DFT results

When AgCa₃Sn₃ (C2/m) is calculated with DFT-r2SCAN, the intraband plasma energy at the r2SCAN level is 2.53 eV, the line resistivity at 8 nm linewidth and 300 K (square cross-section, r2SCAN) is 40.1 micro-ohm cm, the r2SCAN electron-phonon resistivity at 77 K in the Ziman approximation is 7.22 micro-ohm cm, the Drude momentum relaxation time at T = 300 K calculated with r²SCAN is 19.8 fs, the phonon-limited TCR at 300 K is 0.351 % per K and the resistivity anisotropy ρ_max/ρ_min (r2SCAN) is 5.33.